[r²SCAN] non-crystalline Ga2O3, Ga atom (bonded to 5 O; 3.79 Å from the defect) at interstitial H (charge -1; as H on metal; nearest metals Ga at 1.5 Å, Ga at 2.3 Å, Ga at 3.0 Å, Ga at 3.4 Å and Ga at 3.5 Å) (remark: such values missed their lab check; a learned potential made the glass; usually not the lowest form at this charge; includes a lasting rearrangement of the glass; the sign means little, as η is near 1): ⁷¹Ga quadrupole coupling constant (C_Q) = 15.5 MHz, η_Q = 0.96
[detailed balance with unit sticking on r2SCAN+rVV10//rev-vdW-DF2] Ru(EtCp)(dmpd) adsorbed on Ru(0001), dmpd: 2,4-dimethylpentadienyl (remark: the same calculation in rev-vdW-DF2 missed its lab check on binding energies; an adsorbed state has a lower form, perhaps behind a barrier): base-10 logarithm of the desorption rate constant in s⁻¹ at 200 °C = -3.4, base-10 logarithm of the desorption rate constant in s⁻¹ at 300 °C = 0.2, base-10 logarithm of the desorption rate constant in s⁻¹ at 400 °C = 2.7
[r²SCAN] amorphous phase of In-Ga-Zn-O with 2:2:1 cation stoichiometry, 12 non-hydroxyl O atoms (those within 4 Å of the defect) at interstitial H (charge +1; as a hydroxyl; nearest metals Zn at 2.5 Å, Zn at 2.7 Å, Ga at 2.8 Å, In at 2.8 Å and In at 2.9 Å) (remark: not checked against measurements; a learned potential made the glass; without the cell's charged background, about 0.2 eV higher per unit of positive charge): average initial-state O 1s BE shift vs. the same atoms in the defect-free cell = 0.16 eV
[r2SCAN-D4/SMD//B3LYP-D4] aqueous cleavage of the As-O bond of As(OH)2-OAs(OH)2 (a cluster model of the native oxide of a III-V compound of As) by H3PO4, 3 further explicit waters, etchant at 1 mol/L, direct path with no adduct (remark: this method missed its lab check): maximum Gibbs energy rise from the reactants or any minimum to a later transition state at 25 °C = 52.6 kJ/mol, common logarithm of the transition-state theory (TST) rate per bond per second in 1 molar etchant at 25 °C = 3.6
[ωB97M-V//ωB97X-D3(BJ)] gas-phase reaction HF + Si(OCH3)(OSiH3)3 → CH3OH + SiF(OSiH3)3, second reactant: a molecular model of a methoxy group; surface modeled: silica (remark: not checked against measurements): ΔH_rxn at 298 K = -33.2 kJ/mol, ΔG of reaction at 100 °C and 1 bar = -36.5 kJ/mol, ΔG of reaction at 200 °C and 1 bar = -38.1 kJ/mol, ΔG of reaction at 300 °C and 1 bar = -39.6 kJ/mol, ΔG of reaction at 400 °C and 1 bar = -41.2 kJ/mol
[r²SCAN] chlorine substituting for oxygen in amorphous indium gallium oxide with In:Ga = 2:1, at an O site originally bonded to In at 2.16 Å, In at 2.17 Å, In at 2.25 Å, In at 2.30 Å, Fermi level at the conduction band minimum, against ½Cl2 and ½O2 (remark: a learned potential made the glass; not checked against measurements; one site in one model; may include the glass's own relaxation; in a larger cell the conduction band may take its electrons): formation energy in charge state -1 = 4.41 eV
[ωB97M-V//ωB97X-D3(BJ)] gas-phase ion-pair formation e⁻ + GeCl3(StBu) → GeCl2(StBu)⁺ + Cl⁻ + e⁻ (remark: not checked against measurements): thermodynamic energy threshold E_thr at 0 K = 7.56 eV
[PBE0-D3(BJ)/SMD//B3LYP-D4 with 12 explicit outer waters] conversion of [Zr(OH)4(H2O)2] to [Zr(C6H5O7)(OH)(H2O)4] in water with uptake of C6H8O7 and release of H2O, ligand, in any protonation state: citrate (remark: not checked against measurements, and ωB97M-V/SMD's mean absolute error on binding constants is 1.8 log units): common logarithm of the reaction equilibrium constant at 25 °C = 9.1
[r2SCAN+rVV10] pristine Cu(111), reaction SiH3(NiPr2) → C6H16NSi* + H* (by C-H scission; SiH3(NiPr2) = (diisopropylamino)silane) at a full inhibitor layer of butanethiol (bound by BuSH → C4H9S* + ½ H2; 6.1 per nm²), 1.48 nm² cell (remark: not checked against measurements; a surface atom is drawn up, over an unknown barrier; from a constrained structure, not a true saddle): ΔE‡ relative to the separated reactants = 5.01 eV, ΔE‡ (from the adsorbed state) = 5.37 eV, change in transition-state energy due to the inhibitor (inhibited − uninhibited, most favorable site on each) = 5.17 eV
[r²SCAN] a-InGaZnO4 (cooling rate 3 K/ps), O atom (neighbours Ga at 1.81 Å (which has 3 O), Zn at 1.96 Å (4 O), In at 2.19 Å (6 O); 3.05 Å from the defect) at an O vacancy (charge +1; the missing O was bonded to 2 Ga and 1 Zn; nearest metals Ga at 1.8 Å, Zn at 2.0 Å, Ga at 2.6 Å, Ga at 3.0 Å and Zn at 3.5 Å) (remark: a learned potential made the glass; this form is never the stable one in HSE06): site-projected s spin magnetisation (PAW sphere) = 0.006 electrons, l = 1 projected spin population in the atom's PAW augmentation sphere = 0.067 electrons
[LAK on r2SCAN geometries] amorphous Ga-Zn oxide (Ga:Zn = 1:5), O atom (bonded to 1 Ga and 2 Zn; 2.84 Å from the defect) at interstitial H (charge -1; as H on metal; nearest metals Ga at 1.6 Å, Zn at 2.0 Å, Zn at 2.8 Å, Zn at 2.9 Å and Zn at 3.1 Å) (remark: such values missed their lab check; a learned potential made the glass; usually not the lowest form at this charge; includes a lasting rearrangement of the glass): ¹⁷O quadrupole coupling C_Q (eQV_zz/h) = 3.07 MHz
[PBEsol + Boltzmann transport with a constant relaxation time] LiIrB (Fddd), r2SCAN structure, axes a < b < c (remark: the same calculation in r2SCAN missed its lab check on Hall coefficients for a constant mean free path): ordinary R_H at 295 K (H ∥ a, low-field limit, negative if electron-like) = 17.2 ×10⁻¹⁰ m³/C, normal Hall coefficient at 295 K (low field along b, negative for n-type conduction) = 11.5 ×10⁻¹⁰ m³/C, low-field ordinary R_H (295 K, H ∥ c) = -21.2 ×10⁻¹⁰ m³/C, orientation-averaged normal Hall coefficient at 295 K (low field, negative for n-type conduction) = 2.51 ×10⁻¹⁰ m³/C